1. Ba2MgAg3Sb4 (P-4m2): r2SCAN+rVV10 C11 86.6 GPa, C12 40.0 GPa, C13 39.3 GPa, C33 88.8 GPa, C44 31.4 GPa, C66 20.6 GPa
2. Na2Cu(CO3)(SO4) (P21/m): r2SCAN+U heat of formation -1.7 eV per atom
3. Ti4Pd3Au2 (C2/m): r2SCAN Drude plasma frequency 2.59 eV, rms band velocity at the Fermi level 2.53 ×10⁵ m/s, ρλ 20.9 ×10⁻¹⁶ Ω m², smallest principal plasma frequency 2.36 eV, maximum Drude plasma frequency 2.77 eV, ρλ along the most favorable axis 18.1 ×10⁻¹⁶ Ω m²
4. NaCmNb4O12 (I4/mmm): r2SCAN avg. Bader vol. (Na) 8.4 Å3, ⟨V_Bader⟩(Cm) 16.4 Å3, avg. Bader vol. (Nb) 8.9 Å3, avg. Bader vol. (O) 14.6 Å3
5. Cr2C (dichromium carbide) (Pnma): r2SCAN density of states at the Fermi energy 0.68 per eV per atom
6. KTaSi3O9 (P-6c2): r2SCAN electron DOS effective mass 8.6 m₀, effective density of states at the conduction band edge at 300 K 6.4e+20 cm⁻³, energy separation to the next conduction band 0.00 eV, hole effective mass 2.6 m₀, DOS effective mass m*_DOS (holes) 6.5 m₀, effective density of states in the valence band at 300 K 4.1e+20 cm⁻³
7. La2Ir5B4 (Fmmm): r2SCAN C11 446 GPa, C12 121 GPa, C13 120 GPa, C22 336 GPa, C23 145 GPa, C33 420 GPa
8. C20H12Br2N2 (P-1): r2SCAN+rVV10 effective mass of electrons 24.00 m₀